amorphous La2O3, interstitial C / DFT-HSE06 (remark: this method missed its lab check; a learned potential made the glass) / σ of the vertical level E − E_V over sites, q = -1 → -2 0.08 eV / σ of the vertical level E − E_V over sites, q = -2 → -1 0.17 eV / σ of the vertical level E − E_V over sites, q = -3 → -2 0.09 eV / σ of the vertical level E − E_V over sites, q = -3 → -4 0.12 eV / σ of the vertical level E − E_V over sites, q = -4 → -3 0.10 eV
non-crystalline Al₂₄.₅B₁₂.₄Si₆O₃₆.₅N₂₀.₆ / r2SCAN+rVV10 (remark: a learned potential made the glass) / mass density ρ_m 2.729 g/cc / tensile modulus 138.468 GPa / mean cationic coordination number ⟨CN⟩ 3.874 / mean bond length ⟨d⟩ 1.718 Å / formation energy relative to the pure elements -2.271 eV per atom
non-crystalline IZO (In:Zn = 81:19) / r2SCAN+rVV10 (remark: a learned potential made the glass) / dielectric constant (electronic part) 4.57 / zero-frequency dielectric constant 16.5
non-crystalline S-Ge-Sb (35 at.% Ge and 12 at.% Sb, balance S) / DFT-HSE06 (remark: a learned potential made the glass) / calculated bandgap without tail states 2.124 eV
amorphous Ge35Sb26Se39 / r2SCAN+rVV10 (remark: a learned potential made the glass; this method failed its lab check; its conductivities tend to be low) / Allen–Feldman (AF) thermal conductivity at T = 300 K 0.181 W/mK / thermal diffusivity κ/(ρc) at 300 K 0.128 mm²/s
non-crystalline Si-Ta-O (cation ratio Si:Ta = 50:50) / r2SCAN+rVV10 (remark: a learned potential made the glass) / harmonic specific heat at 100 K 0.155 J/g·K / harmonic specific heat at 150 K 0.232 J/g·K / harmonic specific heat at 200 K 0.294 J/g·K / harmonic specific heat at 250 K 0.344 J/g·K / harmonic specific heat at 300 K 0.384 J/g·K / harmonic specific heat at 400 K 0.442 J/g·K
amorphous Ti37Hf32Al31 oxide / r2SCAN+rVV10 (remark: a learned potential made the glass; this method failed its lab check; its conductivities tend to be low) / Allen-Feldman thermal conductivity at 600 K 1.19 W/mK
amorphous Ti64Zr36 oxide / DFT-r2SCAN (remark: a learned potential made the glass) / zero-frequency dielectric constant 28.389
amorphous In51Ge22Si14Zn13 oxide / r2SCAN+rVV10 (remark: a learned potential made the glass) / dielectric constant (electronic part) 3.69 / zero-frequency dielectric constant 12.0
non-crystalline Ta-Zr-O (cation ratio Ta:Zr = 58:42) / r2SCAN+rVV10 (remark: a learned potential made the glass) / dielectric constant (electronic part) 4.54 / zero-frequency dielectric constant 22.3
amorphous Si91B9 oxide / r2SCAN+rVV10 (remark: a learned potential made the glass; the cells have voids) / ⟨Z*⟩ of B 2.17 e / ⟨Z*⟩ of O -1.60 e / ⟨Z*⟩ of Si 3.22 e
non-crystalline Te-Ge-As (29 at.% Ge and 12 at.% As, balance Te) / r2SCAN+rVV10 (remark: a learned potential made the glass) / harmonic specific heat at 500 K 0.234 J/g·K / harmonic specific heat at 600 K 0.235 J/g·K